Calculated properties

r2SCAN meta-GGA predicts that tetragonal RbFe2O2(PO4) (I-42d) has a largest atomic moment of 3.44 μB, a magnetisation of 0.00 T and a lead of parallel spins over the best other order of -432 meV per magnetic atom.
r2SCAN meta-GGA gives monoclinic Na2Fe5O7 (C2) a largest atomic moment of 3.48 μB, a magnetisation of 0.00 T and a lead of parallel spins over the best other order of -184 meV per magnetic atom.
r2SCAN meta-GGA predicts that tetragonal TiCr2H4 (I4/mmm) has a largest atomic moment of 2.34 μB, a magnetisation of 0.00 T, a size of the spin polarisation at Fermi level of 0.0 % and a lead of parallel spins over the best other order of -393 meV per magnetic atom.
r2SCAN meta-GGA gives tetragonal Co2Ni2Be3P (P-4m2) a largest atomic moment of 1.04 μB, a magnetisation of 0.00 T, a size of the spin polarisation at Fermi level of 0.0 % and a lead of parallel spins over the best other order of -9 meV per magnetic atom.